First-principles data

Compound & Symmetry & Method & Remark & Energy relative to the R$\bar{3}$m phase [meV/atom] \\
\hline
ZrCl & P63mc & PET-OMAD-S (machine-learned potential) & doubtful: it includes the strain energy of another functional's geometry & 395.1 \\
HfTaO4 & Cmmm & revPBE & doubtful: it includes the strain energy of another functional's geometry & -151.0 \\
orthorhombic InGaN$_2$ & Pna2$_1$ & r2SCAN+D3(BJ)-ATM+SOC & doubtful: it includes the strain energy of another functional's geometry & -353.9 \\
hexagonal Sb & P6$_3$/mmc & rev-vdW-DF2 & doubtful: it includes the strain energy of another functional's geometry & 158.7 \\